Computed values

Calculations on an O atom (bonded to 2 In and 2 Zn; 3.44 Å from the defect) at interstitial H (charge +1; as a hydroxyl; nearest metals In at 2.6 Å, In at 2.7 Å, Zn at 2.8 Å, Zn at 3.0 Å and In at 3.1 Å) in InGaZnO4 (amorphous, low density, 5.53 g/cm³) with r2SCAN (remark: not checked against measurements; a learned potential made the glass; without the cell's charged background, about 0.2 eV higher per unit of positive charge; with the core hole its sign may differ) yield an initial-state O 1s binding-energy shift (relative to its element's mean in the defect-free film) of 0.07 eV and an initial-state O 1s binding-energy shift (relative to the same atom without the defect) of -0.20 eV.